First-principles data

Within rev-vdW-DF2, a single Zr adatom on bare CoSi2(111), ending in a Si-Co-Si trilayer (remark: the same calculation in r2SCAN+rVV10 missed its lab check on metal adatoms) is found to have an adsorption energy relative to the free atom (negative = bound) of -7.512 eV.
interstitial O in amorphous InGaZnO4 (cooled at 270 K/ps) (at a site where it rests at charge 0 as a peroxide ion, with O bonded to Zn at 2.01 Å, Zn at 2.05 Å, In at 2.34 Å, and O bonded to Zn at 2.06 Å, Ga at 2.14 Å) was studied in HISS (remark: a learned potential made the glass; not checked against measurements, and a related check on crystals missed; a single hole may be bound too weakly; one site in one model; a lower form of another sort isn't counted), where its (-/2-) defect level below the bottom of the conduction band equals 1.86 eV and its (-/2-) defect level above the top of the valence band equals 1.47 eV.
Within PW6B95-D3(BJ)//ωB97X-D3(BJ), the gas-phase Ir(hfac)(CO) + H2O oxidative addition yielding IrH(hfac)(OH)(CO) (hfac: hexafluoroacetylacetonate) (remark: the same calculation in ωB97M-V missed its lab check on activation energies) is found to have an enthalpy of the singlet transition state relative to the separated reactants at 298 K of -46.0 kJ mol⁻¹.
Within r²SCAN, an O atom (bonded to 1 In and 3 Zn; 2.59 Å from the defect) at an O vacancy with one H 2.2 Å away (charge -1; as H on metal; the missing O was bonded to 2 In and 1 Zn; the metals nearest to the vacant site are Zn at 1.7 Å, In at 1.7 Å, In at 1.9 Å, Zn at 3.1 Å and Zn at 3.5 Å) in amorphous In-Zn oxide (In:Zn = 1:1) (remark: such values missed their lab check; a learned potential made the glass; it may ionize in a larger cell; metals trap two of the electrons, and in HSE06 such forms are almost never as stable as charge +1) is found to have an oxygen-17 quadrupolar coupling C_Q of 3.73 MHz and an electric-field-gradient (EFG) asymmetry η of 0.28.
An O atom (bonded to 2 Ga and 1 Zn at 1.82 to 2.00 Å) in In-Ga-Zn oxide (amorphous, 2:1:3 metal atomic ratio) (defect-free, quenched sample 5) was studied in HSE06 on r2SCAN geometries (remark: such values missed their lab check; a learned potential made the glass), where its oxygen-17 quadrupolar coupling C_Q equals 4.45 MHz.
an interstitial H atom close to the interface between SiO2 and Si(001) (model no. 2) (1.1 Å into the Si from interface 1, bonded to 2 Si at charge +1, bonded to 1 Si at charge -1) was studied in HSE06 (remark: one site in one model), where its net spin magnetic moment in charge state 0 equals 1 Bohr magnetons, its H–Si bond length, the shortest bond of the H atom, in charge state 0 equals 1.532 angstrom, its IAO charge of the H atom, charge state 0 equals -0.16 e and its largest atomic Hirshfeld spin population, on Si, charge state 0 equals 0.38 Bohr magnetons.
Within transition-state theory on RPBE with r2SCAN+rVV10's prefactor, an isolated Co adatom at a close-packed step edge of Ag(100) (remark: the same calculation in r2SCAN+rVV10 missed its lab check on barriers) is found to have a terrace diffusion hop rate per path at 25 °C of 1000 s⁻¹, a terrace diffusion hop rate per path at 100 °C of 86000 s⁻¹, a terrace diffusion hop rate per path at 250 °C of 1.3e+07 s⁻¹ and a terrace diffusion hop rate per path at 400 °C of 2.1e+08 s⁻¹.
Within LDA, a bilayer of α-In2Se3-type In2S3, upper layer fourfold side up and lower layer fourfold side down, sliding from AbBcA BaCcB to AbBcA CbAaC stacking (under a vertical pressure of 1 GPa, sites lettered from the bottom, anions in capitals) (remark: not checked against measurements; a layer's own planes slip at some shifts, so it may keep its form only by symmetry) is found to have an a (constrained to the monolayer lattice constant aML) of 3.824 angstrom, a change in the electrostatic potential jump, upper minus lower vacuum of -48.8 mV, a switchable P_2D (half the absolute change in vertical dipole per area) of 0.216 pC/m and a maximum interlayer shear stress of 617 MPa.
Within r2SCAN+rVV10, the antipolar Pbca phase of HfO2 with Nd substituted on 6.25% of the cation sites and 1.56% of the O sites vacant for charge compensation (clamped to the polar phase's (111) plane at +2% biaxial strain, in its own lowest orientation, one quasi-random Hf30Nd2O63 cell) (remark: not checked against measurements) is found to have a shortest edge length of the pseudo-cubic unit cell of 5.088 angstrom, a second-longest pseudocubic lattice parameter of 5.105 angstrom and a length of the longest pseudocubic cell edge of 5.281 angstrom.
An O atom (bonded to 3 Ga at 1.87 to 2.05 Å) in In-Ga-O in the amorphous phase (In:Ga at. ratio 1:5) (defect-free, quenched sample 8) was studied in HSE06 on r2SCAN geometries (remark: such values missed their lab check; a learned potential made the glass), where its oxygen-17 quadrupolar coupling C_Q equals 5.00 MHz.
Within r²SCAN, B diffusion along the coincidence interface of Rh(111) with TiN(001) (matched at 16:11 surface cells, rotated by 4.3°, TiN strained by 2.4% and -0.8%) (remark: this method missed its lab check; an idealized interface) is found to have a ΔE_sub of B relative to the most stable B state there of 1.22 eV and a relative stability of the B interstitial (energy above the lowest-energy B state there) of 0.00 eV.
An In atom (bonded to 6 O; 3.62 Å from the defect) at an O vacancy with one H 2.2 Å away (charge -1; as H on metal; the missing O was bonded to 1 In and 2 Ga; the metals nearest to the vacant site are Ga at 1.0 Å, Ga at 1.8 Å, In at 2.7 Å, In at 3.0 Å and Zn at 3.4 Å) in In-Ga-Zn oxide (amorphous, 2:1:1 metal atomic ratio) was studied in r²SCAN (remark: not checked against measurements; a learned potential made the glass; metals trap two of the electrons, and in HSE06 such forms are almost never as stable as charge +1; without the cell's charged background, about 0.2 eV higher per unit of positive charge; with the core hole its sign may differ), where its initial-state contribution to the In 1s binding energy shift from the average over In atoms in the defect-free film equals -0.03 eV and its initial-state In 1s core-level shift (CLS) from the same atom's binding energy in the pristine structure equals -0.04 eV.
the reaction H2* → 2 H* on Al-terminated RuAl(100) precovered with 14.9 Al per nm² (1.07 nm² cell) was studied in harmonic transition-state theory on rev-vdW-DF2 (remark: this method missed its lab check on clean surfaces' barriers; the layer is metastable), where its log10 kf(200 °C) in s⁻¹ equals 4.3, its log10 kf(300 °C) in s⁻¹ equals 5.2, its log10 kf(400 °C) in s⁻¹ equals 5.9, its 300 °C reverse rate constant per site at unit coverages, log10(k/s⁻¹) equals 5.7 and its log10 of the reaction probability per gas-surface collision at 300 °C equals -6.2.
A recoiling Te atom in Sb2 Te3 (tetradymite structure, bonded to 3 Sb, 140-atom cell at 0 K, at r2SCAN+rVV10's lattice, kicked about 3° off [11-20], 42° from pointing at a bonded neighbour, on a line that passes 0.2 Å from the Te atom 4.3 Å ahead) was studied in r2SCAN molecular dynamics (remark: not checked against measurements; the damage lies in a narrow window, as a stronger kick left none; from the kinematics of one head-on collision with a free atom), where its minimum xenon ion kinetic energy to reach the recoil threshold for any stable defect equals 7.93 eV and its knock-on threshold Eth (incident electron energy, any stable defect) equals 345 keV.
R3m-phase InGaZnO4 doped on the In site at Te/(Te + In) = 11.1 at.% (1.4×10²¹ Te atoms/cm³) (crystal with Ga and Zn in separate layers, periodic array of neutral dopants, at the undoped r2SCAN lattice, site symmetry m, no spin-orbit coupling) was studied in LAK on r2SCAN geometries (remark: not checked against measurements; another form is close in energy, and other methods may prefer it), where its computed mean energy of the in-gap dopant band (VBM = 0) equals 0.71 eV, its computed lower edge of the in-gap impurity band relative to the VBM equals 0.46 eV, its computed upper limit of the impurity-induced band of gap states above the valence band maximum (VBM) equals 0.75 eV, its in-gap impurity band filling equals 100 %, its Te character of the in-gap impurity band equals 25 % and its weight of the in-gap impurity band on the neighbors of Te equals 58 %.
The Si–Ga complex (Si_Al–Ga_Al) in corundum (Al2O3) (charge +1, atom: O with 1 Si at 1.75 Å, 2 Al at 1.90 to 2.00 Å and 1 Ga at 2.18 Å, 1.8 Å from the defect) was studied in HSE06 ΔSCF on r2SCAN geometries (remark: such values missed their lab check), where its O 1s core-level shift relative to the perfect crystal equals 0.69 eV.
Within r2SCAN-D4//ωB97X-D3(BJ), a ligand-exchange intermediate for HfH2(CH3O)2(g) + BH3(g) → HfH3(CH3O)(g) + BH2OCH3(g) (singlet, with both the old and the new bonds) (remark: not checked against measurements) is found to have an enthalpy minus the summed enthalpies of the isolated reactants, all at 298 K of -126.8 kJ mol⁻¹.
The recoil ejection of HfF from the surface of initially bare monoclinic HfO2(-111), then modified (O replaced by 2 F: 0.8 per nm²) (kick along the outward normal to the group HfF as a whole with ligands that it shared with its neighbours, which has 5 Hf-O, 1 Hf-F and 1 F-Hf bonds to the surface and whose Hf lies 1.23 Å below the highest atom, 1.31 nm² cell at 0 K, one trajectory after a recoil of 19.28 eV, the departing fragment being the kicked atoms with any ligands that hung on them, less any that have broken away) was studied in r2SCAN molecular dynamics (remark: may be off, as the trajectory didn't conserve energy well), where its force pulling the departing fragment back at t = 146.69 fs equals -0.43 eV/Å, its force pulling the departing fragment back at t = 186.24 fs equals 0.82 eV/Å, its force pulling the departing fragment back at t = 226.66 fs equals 1.65 eV/Å, its force pulling the departing fragment back at t = 275.3 fs equals 1.69 eV/Å and its force pulling the departing fragment back at t = 327.47 fs equals 3.12 eV/Å.
The reaction PH3(g) + CH3* → PH2* + CH4(g) (exchange with a surface group; the molecule's H atom bonds to the surface group's C atom, and the rest of the molecule stays on the surface) at a surface Ga atom on (110)-oriented GaP surface, otherwise free of adsorbates (a neighbouring P bears H, 1.25 nm² cell) was studied in HSE06-D3(BJ)//r2SCAN+rVV10 (remark: not checked against measurements), where its energy barrier relative to the adsorbed reactants equals 1.17 eV, its transition state energy ETS referenced to the non-interacting reactants equals 0.10 eV and its reverse barrier height measured from the adsorbed product state equals 1.14 eV.
Within PBE0-D4//rev-vdW-DF2, the sublimation CdBr2(s) → CdBr2(g) (layered structure, space group P63mc, 2 formula units per primitive cell) (remark: the same calculation in rev-vdW-DF2 missed its lab check on differences between like compounds) is found to have an electronic energy change on sublimation (no vibrational terms) of 171.3 kJ mol⁻¹, a molar enthalpy of sublimation at T = 298 K of 167.8 kJ mol⁻¹ and a D4 dispersion contribution to the static sublimation energy of 70.2 kJ mol⁻¹.
Be on Si's site in Ni2Si (Pnma) (rich limits set by the pure elements or spontaneous vacancies, ignoring other compounds) was studied in PBEsol on r2SCAN geometries (remark: not checked against measurements), where its Be impurity formation energy in the Ni-rich limit, referenced to bulk Be equals -1.32 eV and its Be impurity formation energy in the Si-rich limit, referenced to bulk Be equals 0.56 eV.
the second transition state in the aqueous cleavage of the Si-O bond of Si(OH)3-OH by water (1 further explicit water, in pure water, associative path; at this point: Si-O breaks and 2 H transfers) was studied in ωB97M-V/SMD//B3LYP-D4, where its Wiberg index of the scissile Si–O bond to the leaving group equals 0.53, its intrinsic atomic orbital partial charge on the central silicon atom equals 1.88 e and its charge of the departing O atom in the intrinsic atomic orbital basis equals -0.90 e.
Hf (P63/mmc) (in shear on (10-10) along [-12-10], other stresses relaxed) was studied in PBEsol, where its true shear stress at a shear strain of 14% equals 3.13 GPa.
Ge on Zr's site next to interstitial F in monoclinic ZrO2 (P21/c) (charge 0, spin 1/2, about C1 symmetry, nucleus: Zr with 7 O at 2.08 to 2.36 Å and 1 F at 2.15 Å, 2.21 Å from the atom with the most spin) was studied in HSE06 (remark: a lower, rearranged state exists; the isotropic part is numerically unsure by about 3 MHz; the isotropic part lacks core polarization), where its ⁹¹Zr isotropic hyperfine coupling constant equals 13.7 MHz.
F adsorbed on clean ZrN(100), coverage 2.4 nm⁻² (0.84 nm² cell) was studied in r2SCAN+rVV10, where its Q_Bader (mean, before modification) of surface Zr that ends up bonded to 1 added F equals 1.99 e, its mean Bader charge of surface Zr bonded to 1 added F, after modification equals 2.35 e, its initial mean bond distance to back-bonded N neighbors, intact bonds, for surface Zr that takes up 1 added F equals 2.268 angstrom and its ⟨d(Zr–N)⟩ of the intact back bonds after modification for surface Zr bonded to 1 of the added F atoms equals 2.320 angstrom.
gaseous Co(CO)2(NO)(N2) (name: dicarbonyl(dinitrogen)(nitrosyl)cobalt) was studied in G0W0@ωB97X-D3(BJ)//ωB97X-D3(BJ) (remark: not checked against measurements; spin-contaminated), where its binding energy of occupied level 7, counted from the highest, with levels of like energy grouped equals 14.8 eV, its binding energy of occupied level 8, counted from the highest, with levels of like energy grouped equals 15.0 eV, its binding energy of occupied level 9, counted from the highest, with levels of like energy grouped equals 15.1 eV, its binding energy of occupied level 10, counted from the highest, with levels of like energy grouped equals 15.7 eV, its binding energy of occupied level 11, counted from the highest, with levels of like energy grouped equals 15.8 eV and its binding energy of occupied level 12, counted from the highest, with levels of like energy grouped equals 16.3 eV.
Within HSE06, V_Ga near the interface of pseudomorphic In0.5Ga0.5As on InP(001) (2.3 Å into the In0.5Ga0.5As from interface 1, at a site bonded to 4 As) (remark: one site in one model; one charge is only metastable; the defect moves or rebonds away from this site; not converged with the cell's size; this method missed its lab check) is found to have a Fermi level position above the InP VBM where the stable charge state changes between 0 and -1 of 1.19 eV and an EC − Et (0/-1, InP) of 0.13 eV.
Within ωB97M-V//r2SCAN+rVV10, ZnEt2 adsorbed on GaAs(100)-(2×2), ending in As-S pairs (coverage 0.78 per nm², reacted: split into ZnC2H5 (on As and S) and C2H5 (on As), 1 Zn-C bond opened) (remark: not checked against measurements; other products may be lower) is found to have an energy change on reactive adsorption of the gas-phase molecule (negative if exothermic) of -2.45 eV.
Within r2SCAN+rVV10, a neutral S atom on Ge's site in (2×1) phase of Cl-covered Ge(001) (1.28 nm² cell) (remark: this method missed its lab check; includes a rearrangement of the surface; other bonds change too) is found to have an E_seg, 9th → 1st (outermost) layer (negative if favorable) of -1.22 eV.
gaseous SnH3F (name: fluorotrihydridotin) was studied in binary-encounter-Bethe (BEB) theory on G0W0 levels//ωB97X-D3(BJ) (remark: this method missed its lab check), where its maximum total ionisation cross section by electron impact equals 5.83 Å².
An interstitial Ta atom in ordered In0.25Al0.75P (P-43m) (an ordered alloy) was studied in r²SCAN (remark: the spin is unsure; a lower state may be missing), where its m_loc(Ta), q = +2, PAW-sphere projection equals 1.49 Bohr magnetons, its m_loc(Ta), q = +1, PAW-sphere projection equals 1.00 Bohr magnetons and its m_loc(Ta), q = 0, PAW-sphere projection equals 0.52 Bohr magnetons.
The vacancy–S complex (v_N–S_N) in Al1 N1 (charge +1, spin 1/2, about C1 symmetry, nucleus: Al with 4 N at 1.88 to 1.89 Å, 6.02 Å from the atom with the most spin) was studied in HSE06, where its ²⁷Al CQ equals 2.30 MHz, its EFG asymmetry (Vxx − Vyy)/Vzz equals 0.40, its integrated spin magnetization in the atom's Voronoi volume equals 0.007 electrons, its PAW-sphere s spin population of the atom equals 0.002 electrons, its spin-up minus spin-down p occupation in the atom's PAW sphere equals 0.003 electrons and its d-orbital spin population in the atom's PAW sphere equals 0.001 electrons.